DFT results

Formula & Method & Shortest bond from adsorbate C to surface Co [Å] & Shortest bond from adsorbate N to surface Co [Å] & Longest C-C bond length within the adsorbate [Å] & C-H bond length within the adsorbate [Å] & C-N bond length within the adsorbate [Å] \\
\hline
CH3C(C)N adsorbed on Co(0001) & rev-vdW-DF2 & 1.86 & 1.88 & 1.49 & 1.10 & 1.38 \\